Ca3Cd2Se4Te (space group Cm, No. 8)
functional: LDA
remark: doubtful: it includes the strain energy of another functional's geometry
enthalpy of mixing ΔH_mix from the I4/m end members Ca5Se4Te and Cd5Se4Te: 20.90 meV atom⁻¹

Ca2Cd3Se4Te (space group Cm, No. 8)
functional: optB88-vdW
remark: doubtful: the cell and its end members may not have kept one structure
enthalpy of mixing ΔH_mix from the I4/m end members Ca5Se4Te and Cd5Se4Te: 9.267 meV atom⁻¹